SevenNet-l3i5 (machine-learned potential) run on Cd3ZnF8 (Cmmm) finished: bulk modulus = 82 GPa
PET-OMat-S (machine-learned potential) run on SnGe₅Se₂Te₄ (Cm) finished: bulk modulus = 30 GPa
PBE run on AuScZn2 (Fm-3m) finished: bulk modulus = 100 GPa
r²SCAN run on KPbCl₃ (Pm-3m) finished: bulk modulus = 25 GPa